r2SCAN predicts that Ti2WSi6 (001) [C222] (t_film = 6.5 Å) (remark: doubtful: it includes the strain energy of another functional's geometry) has a surface energy per unit area of 2.07 J/m². PBEsol predicts that zinc-blende HgSe (110) [F-43m] (t_film = 11.1 Å) (remark: doubtful: it includes the strain energy of another functional's geometry) has a surface energy per unit area of 0.20 J/m². MACE-MPA-0 (machine-learned potential) predicts that the (010) surface of InGaSb2 [Cm] (11.6 Å film) has a surface energy per unit area of 0.27 J/m². PET-OMat-S+D3(BJ) (machine-learned potential) predicts that the (11-20) surface of Zn5S2Te3 [R3m] (4.1 Å film) has a surface energy per unit area of 0.36 J/m². PBE+D3(BJ)+SOC gives zinc-blende MgSe (110) (t_film = 10.5 Å) (remark: doubtful: it includes the strain energy of another functional's geometry) a surface energy per unit area of 0.64 J/m². PBEsol predicts that YScN2 (110) [P4/mmm] (t_film = 9.4 Å) has a surface energy per unit area of 1.03 J/m². PBEsol gives Hf2Ta3 (100) [C2/m] (t_film = 13.8 Å) (remark: doubtful: it includes the strain energy of another functional's geometry) a surface energy per unit area of 2.06 J/m². LDA gives L10 PdZn (101) [P4/mmm] (t_film = 17.7 Å) (remark: doubtful: it includes the strain energy of another functional's geometry) a surface energy per unit area of 1.60 J/m².